Simulation summary

We ran r2SCAN on Mg(BH4)2 (magnesium tetrahydridoborate) [I-4m2, No. 119] and found that its crystallographic density Dx is 0.54 g/cm3, its formation energy ΔEcp relative to the most competing phases is -30 meV per atom and its atomisation energy per atom is 3.23 eV per atom. As measured, Mg(BH4)2 (γ, Ia-3d) has a density of 0.55 g/cm³.
When Ba2H2Te [I4/mmm, No. 139] is calculated with G0W0 from r²SCAN (with r²SCAN's spin-orbit coupling added), the calculated smallest direct gap from G0W0 with spin-orbit coupling is 2.97 eV and the calculated offset of the smallest direct gap above the band gap in G0W0 with SOC is 0.01 eV.
When Bi2CdHfO6 [R3, No. 146] is calculated with r2SCAN, the magnetic moment per atom is 0.00 Bohr magnetons per atom.
When Mg3Ti4C3O4 [R-3m, No. 166] is calculated with PBEsol, the magnetic moment per atom is 0.00 Bohr magnetons per atom.